DFT results

Within DFT (PBEsol), FeCo2Ni [P4/mmm] (remark: doubtful) is found to have a near-EF spin polarization of -42.25 %. Within DFT-LDA, BaSrTiRuO6 [P4/mmm] (superlattice with a 2 + 2 repeat) is found to have a near-EF spin polarization of 0.37 %. Within DFT (PBE), Sn2ZrRuO6 [R3m] (remark: doubtful) is found to have a near-EF spin polarization of -67.34 %. Co2Zn2O2TeSe [P3m1] (superlattice with a 1 + 1 repeat) was studied in DFT (PBEsol), where its near-EF spin polarization equals -78.60 % and its maximum site-projected spin moment equals 2.291 Bohr magnetons.